Calculated properties

- loss of one H from adsorbed AlH3(N(CH3)3) to adsorbed AlH2(N(CH3)3) plus adsorbed H on the Mo(110) surface precovered with 8.0 Cl per nm², surface cell area 1.12 nm²: harmonic transition-state theory on rev-vdW-DF2 (remark: this method missed its lab check on clean surfaces' barriers; the barrier may be too high, as the path starts above the reactants' lowest state; the saddle has no imaginary mode on a rigid slab; the layer rearranges into a higher form than its reference, and a lower one may exist; may be too fast, as any rise to the separated fragments isn't counted) log10 γ (reaction probability per gas-phase collision with the surface, no blocking by the layer, 300 °C) 0.0
- the reaction Ru(CH2CHCH2)2(cod)* → Ru(cyclo[CCH2CH2CHCHCH2CH2CH])(CH2CHCH2)2* + H* on Ru(0001) precovered with 1.9 CH2CHCH2 per nm², 1.59 nm² cell, cod: 1,5-cyclooctadiene: harmonic transition-state theory on rev-vdW-DF2 (remark: this method missed its lab check on clean surfaces' barriers; the barrier may be too high, as the path starts above the reactants' lowest state; any barrier to entering the layer is left out; may be too fast, as any rise to the separated fragments isn't counted) log10 γ (reaction probability per gas-phase collision with the surface, no blocking by the layer, 300 °C) -3.1
- the reaction HCOOH* → COOH* + H* on Rh(111) precovered with 1.9 (Cp) per nm², 1.57 nm² cell: harmonic transition-state theory on RPBE//rev-vdW-DF2 (remark: any barrier to entering the layer is left out) log10 γ (reaction probability per gas-phase collision with the surface, no blocking by the layer, 300 °C) -9.3
- *CH3CH2I → *CH3CHI + *H on PF3*-precovered Ir(111), 2.9 PF3* nm⁻², surface cell area 1.03 nm²: harmonic transition-state theory on r2SCAN+rVV10//rev-vdW-DF2 (remark: the same calculation in rev-vdW-DF2 missed its lab check on clean surfaces' barriers; any barrier to entering the layer is left out; further bonds break past the saddle) log10 γ (reaction probability per gas-phase collision with the surface, no blocking by the layer, 300 °C) -0.1